DFT results

formula, symmetry, system, theory, remark, E_f [eV per atom]
scandium aluminum oxide ScAl3O6, "R-3, #148", -, r2SCAN+rVV10, doubtful: it includes the strain energy of another functional's geometry, -3.49
niobium ditelluride, -, isolated sheet, PBE, -, -0.42
Hf2GeTiO8, C222, -, r2SCAN, doubtful: it includes the strain energy of another functional's geometry, -3.10
AuFeOSe, "Cmme, #67", -, r2SCAN, doubtful: it includes the strain energy of another functional's geometry, -0.41
zinc cadmium scandium selenide ZnCdSc4Se8, "C2, #5", -, PBEsol, -, -1.13
lead niobium oxide PbNbO3, "Pm-3m, #221", -, SevenNet-l3i5 (machine-learned potential), -, -1.92
In2TeS, Fmmm, -, PET-MAD-S 1.6 (machine-learned potential), -, -0.47
HfGeSi4N8, "I-4, #82", -, PBEsol, -, -1.02
tin silicide Sn3Si5, "P3m1, #156", -, PBE, -, 0.20
InSc3AlN5, Cm, -, PBEsol, -, -1.41
BaHfNCl, "R3m, #160", -, PET-MAD-S 1.6 (machine-learned potential), -, -1.47
intermetallic W6CoPt, "P4/mmm, #123", -, PBE, doubtful: it includes the strain energy of another functional's geometry, 0.15
gadolinium cadmium antimonide Gd5Cd2Sb6, "Pbam, #55", -, PBE+U, -, -0.80
indium aluminum phosphide InAl3P4, "R3m, #160", -, PET-OMAD-S (machine-learned potential), -, -0.46
SnGe5Se6, Pm, -, PET-MAD-S 1.6 (machine-learned potential), -, -0.20
Pb6Zn2S3Se5, "Pm, #6", -, r2SCAN, -, -0.67
intermetallic Mn2GaPb2, "P4/m, #83", -, PBE, -, 0.37
Cu3AgBr4, P-43m, -, PET-OMAD-S+D3(BJ) (machine-learned potential), -, -0.31
CuNdO2, I41/amd, -, PBE, -, -2.04
AuTlO2, P4mm, -, r2SCAN, doubtful: it includes the strain energy of another functional's geometry, -0.20
GeBiSbSe4, "I-4m2, #119", -, PBE, doubtful: it includes the strain energy of another functional's geometry, -0.18
Cd6S3Se2Te, "Cm, #8", -, PBE+SOC, doubtful: it includes the strain energy of another functional's geometry, -0.59
Li2CdSnGa2, R3m, -, r2SCAN, doubtful: it includes the strain energy of another functional's geometry, -0.21
intermetallic AuInSn, "Cm, #8", -, LDA, -, -0.24